Calculated properties

- Ta diffusion along the coincidence interface between Mo (110) and the (0001) face of β-Si3N4, matched at 15:2 surface cells, rotated by 19.5°, Si3N4 strained by 3.6% and 1.5%: r²SCAN (remark: this method missed its lab check; an idealized interface) energy of substitutional Ta relative to the lowest-energy Ta configuration there 0.00 eV, ΔE(Ta_Mo–V_Mo) vs. the lowest-energy Ta configuration there 0.82 eV, relative energy of the Ta interstitial or interstitialcy, referenced to the most stable Ta state there 0.87 eV
- grain boundary diffusion of Ta along the Σ5 (310)[001] symmetric tilt grain boundary in fcc Rh: PBEsol (remark: the same calculation in r2SCAN missed its lab check) energy of substitutional Ta relative to the lowest-energy Ta configuration there 0.00 eV, ΔE(Ta_Rh–V_Rh) vs. the lowest-energy Ta configuration there 1.44 eV, relative energy of the Ta interstitial or interstitialcy, referenced to the most stable Ta state there 1.02 eV